First-principles data

At the r2SCAN level, the bound P–vacancy pair, with the vacancy on the Os site, in AlOs (Pm-3m) (remark: not checked against measurements) shows a log10 of the vacancy concentration per host atom required to trap 50% of the P at 100 °C of -67.3, a log10 of the vacancy concentration per host atom required to trap 50% of the P at 400 °C of -38.0 and a log10 of the vacancy concentration per host atom required to trap 50% of the P at 800 °C of -24.4.
At the PBEsol on rescaled r2SCAN geometries level, the bound P–vacancy pair, with the vacancy on the Al site, in AlMo3 (Pm-3n) (remark: not checked against measurements) shows a log10 of the vacancy concentration per host atom required to trap 50% of the P at 100 °C of -109.1, a log10 of the vacancy concentration per host atom required to trap 50% of the P at 400 °C of -60.5 and a log10 of the vacancy concentration per host atom required to trap 50% of the P at 800 °C of -38.0.
According to r2SCAN+rVV10 on rescaled r2SCAN geometries, the bound P–vacancy pair, with the vacancy on the Pt site, in PtAl2 (platinum dialuminide) (Fm-3m) (remark: not checked against measurements; the lowest interstitial has a host atom off its site, which may take a high barrier to reach; in the undisturbed crystal it would dissolve less, bind to vacancies much more strongly and perhaps move faster) has a log10 of the vacancy concentration per host atom required to trap 50% of the P at 100 °C of -35.7, a log10 of the vacancy concentration per host atom required to trap 50% of the P at 400 °C of -19.6 and a log10 of the vacancy concentration per host atom required to trap 50% of the P at 800 °C of -12.2.